DFT results

We ran r²SCAN+rVV10 on rescaled r²SCAN geometries on N trapped at a vacancy of Ru in RuTi (Pm-3m) (remark: not checked against measurements) and found that its log10 of the vacancies per host atom needed to trap half of the N (100 °C) is -24.6, its log10 of the vacancies per host atom needed to trap half of the N (400 °C) is -13.8 and its log10 of the vacancies per host atom needed to trap half of the N (800 °C) is -8.8.
We ran r²SCAN+rVV10 on rescaled r²SCAN geometries on nitrogen trapped by the silicon vacancy in titanium disilicide (TiSi2) (Cmcm, No. 63) (energetically most favorable Si site) (remark: not checked against measurements) and found that its log10 of the vacancies per host atom needed to trap half of the N (100 °C) is -8.5, its log10 of the vacancies per host atom needed to trap half of the N (400 °C) is -4.9 and its log10 of the vacancies per host atom needed to trap half of the N (800 °C) is -3.3.